Calculated properties

[PBEsol on HSE06 geometries] monoclinic HfO₂, C in an interstitial position (Cᵢ), charge -1, spin 1/2, about C1 symmetry, nucleus: Hf with 7 O at 2.04 to 2.28 Å and 1 C at 2.51 Å, 2.51 Å from the atom with the most spin (remark: this charge is never the stable one; the isotropic part lacks core polarization): ¹⁷⁷Hf isotropic hyperfine parameter a_iso = -8.85 MHz, ¹⁷⁷Hf anisotropic hyperfine parameter b (A∥ = a + 2b) = 2.73 MHz